Task: estimate the PET-OMAD-S+D3(BJ) (machine-learned potential) result for BeCd3TeS3 (#38).
Answer: lowest Γ-point phonon frequency excluding acoustic modes (imaginary reported as negative) 40.74 1/cm